1. Rb4Zr3Te16 (C2/c): r2SCAN+rVV10 shifted to the HSE06 gap computed onset–gap separation (E_onset − E_gap) 0.10 eV, energy at which direct absorption first reaches 10 per micrometre 1.93 eV, absorption coefficient at 589 nm from direct transitions 19 per μm, ideal solar cell efficiency for a 0.5 μm thick absorber with direct absorption only 28.7 %
2. Ce₂Ru₂Al intermetallic (Cmce, no. 64): DFT (r2SCAN) size of the Al NMR quadrupolar coupling CQ 13.0 MHz, Al NQR frequency ν_NQR (highest line) 3.49 MHz
3. Ca₄Ag₅Au₂ intermetallic (P2/m, no. 10): DFT (r2SCAN) partial DOS of Ca 3d states at EF per eV and Ca atom 0.33, partial DOS of Ag 4d states at EF per eV and Ag atom 0.030, partial DOS of Au 5d states at EF per eV and Au atom 0.049
4. LiTl2HgBr5 (Cmc21): r2SCAN+rVV10 first-neighbor distance r(Li–Br) 2.45 Å, first-neighbor distance r(Hg–Br) 2.70 Å, first-neighbor distance r(Tl–Br) 3.19 Å
5. Sc4Ti3O12 (P-1): DFT (r2SCAN) hole effective mass mh* at 18° from the (100) normal 2.8 m_e, mh* at 6° from [011̄] 6.8 m_e, mh* at 30° from [11̄1̄] 9.9 m_e
6. Cs9GaO4 (I4/mcm): r2SCAN+rVV10 Ga-site Vzz -1.08 ×10²¹ V/m², asymmetry parameter of the electric field gradient at Ga 0.00, size of the Ga NMR quadrupolar coupling CQ 4.46 MHz, Ga NQR frequency ν_NQR (highest line) 2.23 MHz, O-site Vzz 5.20 ×10²¹ V/m², asymmetry parameter of the electric field gradient at O 0.14
7. CaPt₅P₂ (calcium platinum phosphide) (Immm, no. 71): DFT (r2SCAN) C_abs/V of a small sphere in water (400–700 nm) 17 μm²/μm³, C_abs/V of a small sphere in water (700–1350 nm) 6.9 μm²/μm³
8. Na₅EuTaP₄ (sodium europium tantalum phosphide) (Cc, no. 9): hybrid DFT (HSE06) computed energy band gap 1.40 eV